Simulation summary

Within Boltzmann equation in r²SCAN+U, TiTa2O6 (P42/mnm) (temperature: 300) is found to have a mean relative phonon linewidth at 300 K (BTE, r2SCAN+U) of 2.13 % and a relative contribution of phonon coherences to the lattice thermal conductivity at 300 K (BTE, r2SCAN+U) of 5.91 %.
Within LDA, RbAuZn (P-3m1) is found to have a ρ of 6.61 g/cm³, a formation energy with respect to competing phases of 82 meV atom⁻¹ and a density of states at the Fermi level of 0.27 per eV per atom.
ErCoB4 (Pbam) was studied in r2SCAN, where its compression modulus equals 208 GPa.
ordered Hg0.5Zn0.5Se (Pna21) (temperature: 600, bands: hse06, carriers: electrons, doping: 19) was studied in strained cells' stresses (r²SCAN), where its longitudinal (P-wave) modulus fed into AMSET equals 84 GPa.
Within r2SCAN, Li5Pd2As (P4/mmm) is found to have an enthalpy of formation of -0.51 eV/atom.
Within r2SCAN, Hg2Be9Te9 (P3m1) is found to have an enthalpy of formation of -0.38 eV/atom.
Within r²SCAN+rVV10, Cs4OI2 (I4/mmm) is found to have a ρ of 4.19 g/cm³ and a cohesive energy E_c of 2.81 eV/atom.
Within HSE06, MgZnTe2 (Pna21) is found to have a calculated energy gap of 2.74 eV.
Hf3GeO8 (P-43m) was studied in r2SCAN, where its enthalpy of formation equals -3.30 eV/atom.
Within r2SCAN, Al7O3(PO4)5 (C2) is found to have a lowest zone-center optical phonon frequency of 41 1/cm.
Within r²SCAN+rVV10, Lu3Au3Sb4 (I-43d) (temperature: 300) is found to have a lattice thermal conductivity along the c axis at 300 K (BTE, r2SCAN) of 1.19 W m-1 K-1.
Within HSEsol, Cu3Sn2Si3P6 (I-43m) is found to have a calculated energy gap of 0.48 eV.